* orthorhombic Ge4TeSe3 (#31), (100) slab, Ge2Se2-terminated, with Ge2TeSe beneath, from the bulk band edges: HSE06 ionization energy 4.6 eV
* triclinic C8H8DyNO9 (#2), (110) slab, O-terminated, with 3 H beneath, from the bulk band edges: HSE06 (remark: 4f levels left out) ionization energy 6.8 eV
* cubic Bi12SiO20 (#197), (310) slab, terminated by Bi (out of Bi2O3), with half a plane of O, 3 O, half a plane of O, O, BiO3 (out of Bi2O3) and Bi2O beneath, from the bulk band edges: r2SCAN ionization energy 5.3 eV
* tetragonal Ca2Sr2P2O (#139), (103) slab, terminated by half a plane of Sr2Ca, with P beneath, from the bulk band edges: r2SCAN ionization energy 2.0 eV
* TlTbSe2 (R-3m), (10-14) surface, ending in Se over TlTb, from the bulk band edges: HSE06 (remark: 4f levels left out) ionization energy 4.3 eV
* cubic ZnMg3Se4 (#215), (110) slab, MgZnSe2-terminated, with Mg2Se2 beneath, from the bulk band edges: HSE06 ionization energy 6.9 eV
* monoclinic NbInO4 (#12), (110) slab, O-terminated, with O and In beneath, from the bulk band edges: HSE06 ionization energy 8.1 eV
* monoclinic Ca3TeO6 (#14), (010) slab, O-terminated, with O and CaO beneath, from the bulk band edges: HSE06 ionization energy 7.5 eV